[LDA] MgZnO₂ in P4̄m2, No. 115: calculated energy band gap = 2.0 eV; vs experimental value: Mg0.5Zn0.5O (alloy): band gap = 4.5 eV (film, metastable solid solution)
[PBE] Sn₂GeTe₃ in P3̄m1, No. 164: heat of formation = -0.2 eV atom⁻¹
[PBE+U] CaMn₄BiO₇ in C2, No. 5: maximum atom-resolved spin moment = 4.480 μ_B
[HSE06] H₁₂CuPbN₂O₆ in P1̄, No. 2: calculated energy band gap = 3.0 eV
[MACE-MPA-0 (machine-learned potential)] La₂BiFeO₆ in P6̄m2, No. 187: bulk modulus B = 121 GPa
[PBEsol] Ge₃Si₃N₈ in Pm, No. 6: CBM effective mass = 0.41 mₑ
[PBE] YInGa₂N₄ in Cm, No. 8: CBM effective mass = 0.10 mₑ
[PET-MAD-S 1.6 (machine-learned potential)] Ti₄HfCN₄ in R3m, No. 160, under uniaxial strain of -1% in the [112̄0] direction: volume per atom = 10 Å^3/atom
[PBEsol] Al3Ni2 in R-3m, +1% biaxial strain in the (11-20) plane: cell parameter along the c axis = 31.01 angstrom, theoretical density = 4.882 g cm⁻³, mean nearest-neighbour (NN) spacing = 2.478 angstrom, minimum first-shell coordination distance d_min of Al = 2.418 angstrom, distance from aluminum to the furthest atom in its first coordination sphere = 2.874 angstrom, perpendicular strain ε_⊥ along the (112̄0) normal = -0.898 %; vs experimental value: unstrained Al3Ni2 (hexagonal, P-3m1): density = 4.76 g/cm³
[PBEsol] IrNiGeSi in Pmn2₁, No. 31, +4.5% shear deformation between [010] and [001]: calculated energy band gap = 0.0 eV
[vdW-DF-cx] ScBN₂ in P6̄m2, No. 187, constrained to the AlBN₂ lattice: average DOS within approximately ±0.2 eV of the Fermi level = 0.412 states/eV per atom
[PBE+D3] BaCaMg4P4 in P2/m, +1% biaxial strain in the (100) plane: CBM effective mass = 0.34 mₑ
[PBEsol] CaF2-type CoSi₂: average DOS within approximately ±0.2 eV of the Fermi level = 0.341 states/eV per atom, average band velocity magnitude at E_F = 7.549 10⁵ m/s
[PBEsol] FeCo₂Ni in P4/mmm, No. 123, -0.5% (100) biaxial strain: average DOS within approximately ±0.2 eV of the Fermi level = 0.918 states/eV per atom, average band velocity magnitude at E_F = 2.998 10⁵ m/s, spin polarization near the Fermi level = -57.09 %, maximum atom-resolved spin moment = 2.574 μ_B, strain energy per atom = 0.461 meV per atom, mean in-plane stress (negative in compression) = -1.193 GPa
[r²SCAN] Cs2MoNaF6 in Fm-3m: maximum atom-resolved spin moment = 1.720 μ_B
[PET-MAD-S 1.6 (machine-learned potential)] SiGeO₄ in I4₁md, No. 109, under uniaxial strain of -2% in the [001] direction (remark: without LO-TO splitting): highest-frequency Γ mode without LO–TO splitting = 903 1/cm